Computed values

| formula | space group | case | theory | remark | result |
|---|---|---|---|---|---|
| pristine TiN(100) | - | reaction Mo(PhEt)2 → Mo(PhEt)* + PhEt* (Mo(PhEt)2 = bis(ethylbenzene)molybdenum) at a full inhibitor layer of acetylacetone (enol) (bound by Hacac → C5H7O2* + ½ H2; 3.4 per nm²), 1.78 nm² supercell | r2SCAN+rVV10 | not checked against measurements; a surface atom is drawn up, over an unknown barrier; from a constrained structure, not a true saddle | transition-state energy (relative to the separated reactants) 7.28 eV; activation barrier (from the adsorbed state) 7.95 eV; shift of the transition-state energy by the inhibitor (inhibited less uninhibited surface, each at its best site) 7.30 eV |
| amorphous mixed oxide of indium, gallium and zinc in the atomic proportions 3:1:2 | - | O atom (bonded to 3 In and 1 Zn at 2.04 to 2.25 Å), non-defective cell, melt-quench realization 2 | r2SCAN with semicore states | such values missed their lab check; a learned potential made the glass | quadrupole coupling C_Q of ¹⁷O -2.74 MHz |
| clean Ir(111) surface | - | surface Ir atom (bonded to 9 Ir, and to Si of the adsorbate; 0.1 Å above the adsorbate-free surface's top heavy atom) beside reacted SiMe3Cl (split into C3H9Si (on Ir) and Cl (on Ir)), surface coverage 0.98 nm⁻² | r2SCAN ΔSCF on r2SCAN+rVV10 geometries | its lab check passed, but had no case like this; other products may be lower | core-level Ir 4f7/2 binding energy (from the Fermi level, calibrated to one measured line) 60.37 eV; core-level Ir 4f7/2 binding-energy shift (relative to the substrate's own line) -0.44 eV; initial-state part of the Ir 4f7/2 shift (relative to the substrate's own line) -0.60 eV; final-state (screening) part of the Ir 4f7/2 shift (relative to the substrate's own line) 0.16 eV |
| amorphous mixed oxide of indium, gallium and zinc in the atomic proportions 1:3:2 | - | In atom (bonded to 4 O; 3.16 Å from the defect) at interstitial H (charge -1; as H on metal; nearest metals Zn at 1.7 Å, Zn at 2.1 Å, Ga at 2.5 Å, In at 3.2 Å and Zn at 3.4 Å) | HSE06 on r2SCAN geometries | such values missed their lab check, which had only other elements; a learned potential made the glass; usually not the lowest form at this charge | quadrupole coupling C_Q of ¹¹⁵In -322 MHz |
| clean Co(0001) surface | - | reaction CoCp2 → C10H9Co* + H* (by C-H scission; CoCp2 = bis(cyclopentadienyl)cobalt) at a full inhibitor layer of aniline (bound by aniline → C6H6N* + ½ H2; 2.0 per nm²), less one molecule per cell,, 1.47 nm² supercell | r2SCAN+rVV10 | an unconfirmed saddle | reacting C-H distance at the transition state 1.46 Å; reacting H-Co distance at the transition state 1.55 Å; reacting C-Co distance at the transition state 1.92 Å |
| SiH2Cl2 adsorbed on hydroxylated α-Al2O3(0001), with 15.3 bridging OH per nm² | - | coverage 0.73 per nm², intact | rev-vdW-DF2//r2SCAN+rVV10 | not checked against measurements; a bond of the surface opens | adsorption energy (negative if bound) -0.52 eV |
| Ga dangling bond (backed by three N) with added H near the interface of SiO2 on the polar faces of Al0.25Ga0.75N | - | 0.5 Å deep in Al$_{0.25}$Ga$_{0.75}$N, measured from interface 1, its cation face (0001) adjoining SiO$_{2}$ | TASK | one site in one model; a lower structure may be missing; the passivant doesn't stay bonded at the defect; the defect moves or rebonds away from this site; the same calculation in HSE06 missed its lab check | transition level above valence band of Al0.25Ga0.75N (+2/0) 1.33 eV |
| tungsten(VI) oxide (WO$_{3}$) | P2$_{1}$/c | Mg atom occupying a W lattice site (MgW), using elemental reference phases for the atomic chemical potentials | r2SCAN with HSE06 band edges | not checked against measurements | formation energy with Fermi level in mid gap 5.77 eV; most stable charge with Fermi level in mid gap -1 e |
| amorphous mixed oxide of indium, gallium and zinc in the atomic proportions 3:1:1 | - | O atom (bonded to 3 In and 1 Zn at 2.10 to 2.24 Å), non-defective cell, melt-quench realization 3 | r2SCAN | such values missed their lab check; a learned potential made the glass | quadrupole coupling C_Q of ¹⁷O 2.89 MHz; field-gradient asymmetry η 0.57 |
| FSG (SiOF) with 7 at.% F (modeled as Si$_{36}$F$_{8}$O$_{68}$) | - | reaction Si-F + H2 → Si-H + HF of one molecule with one Si-F bond, for one reaction site picked to give a low-energy product, where F bonded to 1 Si is displaced from Si bonded to 1 F and 3 O, breaking a 1.58 Å bond | r2SCAN on r2SCAN+rVV10 geometries | barely checked against measurements; the glass is a bond-switching model; probably about 0.2 eV too low, to judge by coupled cluster on molecules | transition-state energy (relative to the free gas and the empty glass) 2.90 eV; activation barrier (from the molecule's lowest state beside the bond) 2.74 eV |
| amorphous indium gallium oxide with an atomic In:Ga ratio of 3:1 | - | O atom (bonded to 3 In; to 4 In without the defect; 2.81 Å from the defect) at an O vacancy holding one H (charge -1; as H on metal; the missing O was bonded to 1 In and 2 Ga; nearest metals Ga at 1.8 Å, In at 2.0 Å, Ga at 2.7 Å, Ga at 3.0 Å and Ga at 3.5 Å) | HSE06 on r2SCAN geometries | such values missed their lab check; a learned potential made the glass; it may ionize in a larger cell; metals trap two of the electrons, and in HSE06 such forms are almost never as stable as charge +1 | quadrupole coupling C_Q of ¹⁷O 3.46 MHz |
| reaction Pt(CH3)2(cod)(g) + SiH4(g) → PtSi(s) + 2 CH2CHCCH(g) + 4 H2(g) + 2 CH3(g) | - | cod: 1,5-cyclooctadiene | r2SCAN+rVV10//rev-vdW-DF2 | this method missed its lab check, putting depositions too far uphill | electronic reaction energy 7.37 eV; reaction free energy with each gas at 1 bar (200 °C) 1.93 eV; reaction free energy with each gas at 1 bar (300 °C) 0.98 eV; reaction free energy with each gas at 1 bar (400 °C) 0.03 eV |
| a-In$_{2}$O$_{3}$ with interstitial H | - | E$_{F}$ at the CBM, referenced to ½H$_{2}$ | HISS | a learned potential made the glass; not checked against measurements | standard deviation over sites of the formation energy (charge +1) 0.26 eV; standard deviation over sites of the formation energy (charge -1, counting only the hydride at -1) 0.36 eV |
| low-density a-InGaZnO$_{4}$ (ρ = 5.53 g/cm³) | - | Zn atom (bonded to 4 O at 1.92 to 1.99 Å) (the higher in coupling of 2 such), non-defective cell, melt-quench realization 6 | r2SCAN | such values missed their lab check; a learned potential made the glass | quadrupole coupling C_Q of ⁶⁷Zn -8.0 MHz; field-gradient asymmetry η 0.42 |
| LiF(100) | - | ligand transfer F* + AlCl(CH3)2 → CH3* + AlFCl(CH3), which hands CH3 to a top Li atom (originally bonded to 5 F), 1.18 nm² cell | rev-vdW-DF2//r2SCAN+rVV10 | not checked against measurements | adsorption energy before reaction (negative if bound) -1.19 eV; reaction energy (from the separated reactants to the separated products) 1.64 eV; reaction energy (from the separated reactants to the adsorbed products, before desorption) 0.29 eV; desorption energy of the gaseous product 1.35 eV |
| low quartz (silica) | - | vacancy–F defect pair (VSi–FO), charge -2, spin 1/2, about C1 symmetry, nucleus: Si with 4 O at 1.58 to 1.66 Å, 3.54 Å from the atom with the most spin | HSE06 | HSE06, which gave the structure, may spread the hole too far | net spin on the atom (in its Voronoi cell) 0.013 electrons; net s spin on the atom (in its PAW sphere) 0.001 electrons; net p spin on the atom (in its PAW sphere) 0.005 electrons; net d spin on the atom (in its PAW sphere) 0.007 electrons |
| H-transfer step from adsorbed W(OH)Cl$_{4}$ to the W(110) surface, W(OH)Cl$_{4}$* → WOCl$_{4}$* + H* | - | - | RPBE//rev-vdW-DF2 | - | activation barrier from the adsorbed reactant 0.74 eV |
| zirconium monochloride (ZrCl) | R-3m | DFT-r2SCAN optimised crystal structure | r2SCAN + Boltzmann transport with a constant mean free path | not checked against measurements; without dispersion, so weakly bound layers or chains may lie too far apart; the lattice has imaginary phonons at 295 K in one or more functionals | transverse orbital magnetoresistance Δρ/ρ (averaged over three axes, with field times mean free path at 100 T nm) 1.4 %; transverse orbital magnetoresistance Δρ/ρ (averaged over three axes, with field times mean free path at 1000 T nm) 74 %; longitudinal orbital magnetoresistance Δρ/ρ (averaged over three axes, with field times mean free path at 100 T nm) 0.31 %; longitudinal orbital magnetoresistance Δρ/ρ (averaged over three axes, with field times mean free path at 1000 T nm) 2.3 % |
| fluorine-terminated m-ZrO$_{2}$(-111) with a F surface density of 18.0 nm⁻² | - | reaction Zr* + F* + Zn(C2H5)2(g) → Zr(C2H5)* + ZnF(C2H5)(g) at a top Zr atom (originally bonded to already come out onto the surface, 6.4 Å from its site, and has 6 F), on a reconstructed surface, cell area 1.33 nm² | HSE06-D3(BJ)//r2SCAN+rVV10 | not checked against measurements; includes a rearrangement of the surface; the surface has many rebuilt forms, and lower ones may exist; the surface is metastable, as it has a lower form | reaction energy of the ligand's uptake 1.20 eV |
| clean Si(001)-2×1 with −3.0% in-plane biaxial strain | - | reaction SiH4(g) → SiH3* + H* (dissociative adsorption) at the two atoms of one dimer (bare Si and bare Si), 2.22 nm² surface cell | r2SCAN+rVV10 | - | zero-point correction to the activation barrier (from the adsorbed state) -0.02 eV; zero-point correction to the transition-state energy (relative to the separated reactants) 0.02 eV; zero-point correction to the adsorption energy before reaction 0.04 eV; zero-point correction to the reaction energy (from the separated reactants to the product) 0.06 eV |
| substitutional F on the O site in amorphous Ga-Zn-O (Ga:Zn = 1:1) | - | at an O position whose bonds measured 1.84 and 1.89 Å to Ga and 1.91 Å to Zn before the defect was introduced | HSE06 | a learned potential made the glass; not checked against measurements; one site in one model; includes a lasting rearrangement of the glass | reaction energy of filling the O vacancy (negative if favourable) (from ½F2, charge 0 when empty and +1 when filled, Fermi level at the conduction band minimum) -3.67 eV; reaction energy of filling the O vacancy (negative if favourable) (from ½F2, charge +2 when empty and +1 when filled, Fermi level at the conduction band minimum) -5.11 eV |
| nitrogen substituting for oxygen in amorphous indium gallium zinc oxide (In:Ga:Zn = 2:2:1) | - | O site originally coordinated by Zn (1.91 Å) and three In (2.14, 2.18, 2.25 Å), E$_{F}$ at the CBM, referenced to ½N$_{2}$ and ½O$_{2}$ | DD-PBE0 | a learned potential made the glass; not checked against measurements, and a related check on crystals missed; one site in one model | formation energy (charge +1) 6.29 eV; formation energy (charge -1) 4.03 eV |
| SiH$_{4}$ adsorbed on RhSi(011) (MnP type, b < a < c setting) with Si termination | - | - | rev-vdW-DF2 | - | shortest bond from adsorbate Si to surface Rh 2.52 Å; shortest bond from adsorbate H to surface Rh 1.68 Å; longest Si-H bond length within the adsorbate 1.74 Å |
| bare Mo(110) surface | - | ordered monolayer of the thiol C2H6S (R-SH → RS* + ½ H2, R = ethyl), 4.09 molecules/nm², 2 per cell | rev-vdW-DF2 | this kind of calculation missed its lab check; such changes were mostly too negative | change in work function on coating -1.89 eV |